According to HSE06 hybrid DFT, PoSe3(001) (space group Im-3m) (slab thickness = 11.7 Å) has a calculated band gap Eg of 0.00 eV.
According to r2SCAN meta-GGA, B substituting for C (site 1 of 3) in Ti2W2AlC3 (space group P63mc) (16.7% B) has an a-axis length of 3.040 angstrom, a unit cell dimension c of 23.75 angstrom, an average distance from the dopant site to its 6 nearest neighbors of 2.185 angstrom and a volumetric strain based on volume per atom of 0.898 %.
At the r2SCAN meta-GGA level, the (010) surface of YPdGe2 (space group P21/m) (8.5 Å film) shows a mean nearest-neighbour distance of 2.628 angstrom, a slab thickness d between the centres of the outermost atoms of 6.494 angstrom and a min. internuclear distance of 2.447 angstrom.
At the GGA-PBEsol level, potassium metatantalate(11-20) (space group R-3) (slab thickness = 10.9 Å) shows an E_vac − E_CBM of 2.11 eV.